DFT results

[r²SCAN, with a core hole] Al3Pt17Tm4 (Pmmm), element: Al: average Al 2p3/2 binding energy (core-hole method) = 73.08 eV, largest Al 2p3/2 core-level shift between any two sites = 0.62 eV
[r²SCAN, with a core hole] α-AlTmB4, element: Al: average Al 2p3/2 binding energy (core-hole method) = 73.38 eV, largest Al 2p3/2 core-level shift between any two sites = 0.00 eV